First-principles data

- FeAsTe [P21/c]: HSE06 computed band gap 1.54 eV
- cubic perovskite cesium calcium fluoride, start: r²SCAN: GW (G0W0@r2SCAN) computed band gap 11.40 eV
- Th3Pt3Sb4 [P3m1, #156]: r2SCAN+rVV10 computed band gap 0.00 eV
- LuBiSe3 [Fddd]: HSE06 computed band gap 1.66 eV
- Ba2CrOsO6 [P-6m2, #187]: r2SCAN+U computed band gap 1.40 eV
- ZrTaNi2Be2 [P-62m, #189]: r2SCAN computed band gap 0.00 eV
- Cs2NiO3 [Cmcm, #63]: r2SCAN+U computed band gap 0.38 eV
- MgSbAsO6 [P312, #149]: HSE06 computed band gap 4.63 eV